First-principles data

With HISS, we obtain for cubic MnTiBa2O6 in Fm-3m, #225 (remark: not the ground state) a net moment of 0.30 μB/atom. Calculations on CuBrCl in P21/m (on the lattice of AgBrCl) with HSE06+D3(BJ) yield a net moment of 0.33 μB/atom. Calculations on cubic ZnIrBa2O6 in Fm-3m, #225 ((001) in-plane biaxial strain of -2%) with PBEsol+SOC (remark: not the ground state) yield a net moment of 0.15 μB/atom. Calculations on rhombohedral TlGdS2 in R-3m, #166 with DFT-LDA yield a net moment of 1.75 μB/atom. Calculations on orthorhombic Co5Ru in Cmmm, #65 with DFT (PBEsol) yield a net moment of 1.03 μB/atom. In experiments on SnRh2Mn (Fm-3m), the saturation moment per atom is 0.775 μB (L21, spontaneous magnetisation at 4.2 or 5 K). Calculations on full-Heusler SnRh2Mn with optPBE-vdW yield a net moment of 1.18 μB/atom. With vdW-DF-cx, we obtain for NbMo2CrO6 in R3 (on the lattice of VMo2CrO6) (remark: doubtful) a net moment of 0.04 μB/atom. With r2SCAN+rVV10, we obtain for tetragonal Au2Ni4MnMgN2 in I4/mmm, #139 (remark: not the ground state) a net moment of 0.37 μB/atom. With hybrid DFT (HSE06), we obtain for trigonal Cu3Ti2Hf in P-3m1, #164 a net moment of 0.52 μB/atom. With WC, we obtain for tetragonal FeK2GeTe4 in I-42m, #121 (+0.5% strain applied along the [001] axis) a net moment of 0.50 μB/atom. With vdW-DF2, we obtain for Mg2VI6 in P-31m a net moment of 0.33 μB/atom. With DFT (r2SCAN), we obtain for orthorhombic manganese metagermanate in Pmma, #51 (remark: not the ground state) a net moment of 1.00 μB/atom. With HSEsol, we obtain for rhombohedral MnNa3H6 in R-3, #148 ((11-20) in-plane biaxial strain of -1.2%) a net moment of 0.20 μB/atom. With AM05+U, we obtain for orthorhombic AlFeF5 in Immm, #71 a net moment of 0.57 μB/atom. Calculations on orthorhombic Al2AgCuCo4 in Cmmm, #65 ((001) in-plane biaxial strain of +3%) with HISS (remark: doubtful: the run may have ended in a false, metastable or unconverged electronic or spin state) yield a net moment of 0.87 μB/atom. Calculations on orthorhombic Al6Ga2GdLa in Amm2, #38 with hybrid DFT (HSE06) yield a net moment of 0.72 μB/atom. Calculations on monoclinic Mn4BeSe2Te3 in Cm, #8 with hybrid DFT (HSE06) (remark: not the ground state) yield a net moment of 2.00 μB/atom. With DFT (r2SCAN), we obtain for rhombohedral FeVF6 in R-3, #148 ((0001) in-plane biaxial strain of -1%) a net moment of 0.38 μB/atom. Calculations on Mn7S3Te4 in Imm2 (on the lattice of Zn7S3Te4) with DFT (PBEsol) yield a net moment of 2.23 μB/atom. Calculations on L10 MnIr in P4/mmm, #123 (+2.25% strain applied along the [001] axis) with vdW-DF-C09 yield a net moment of 0.00 μB/atom. With r2SCAN+D3(BJ), we obtain for VSn2S5Se in P3m1 (on the lattice of ZrSn2S5Se) a net moment of 0.11 μB/atom. With PBEsol+SOC, we obtain for FeCo2NiN in P4/mmm a net moment of 1.19 μB/atom. With r2SCAN-L, we obtain for cubic Ni2TiMg in Fm-3m, #225 (in the MgZrNi2 lattice) a net moment of 0.01 μB/atom. Calculations on rhombohedral PtMnCl6 in R-3, #148 with hybrid DFT (HSE06) yield a net moment of 0.00 μB/atom.